DFT results

| Crystal | Space group | System | Functional | Absolute Seebeck coefficient S(T = 900 K) at doping level N = 1e+18 cm⁻³ [μV K⁻¹] | Absolute Seebeck coefficient S(T = 900 K) at doping level N = 1e+19 cm⁻³ [μV K⁻¹] | Absolute Seebeck coefficient S(T = 900 K) at doping level N = 1e+20 cm⁻³ [μV K⁻¹] | Absolute Seebeck coefficient S(T = 900 K) at doping level N = 1e+21 cm⁻³ [μV K⁻¹] |
|---|---|---|---|---|---|---|---|
| Cd3Se2S | Cc | holes | HSE06 with spin–orbit coupling | 686 | 488 | 295 | 129 |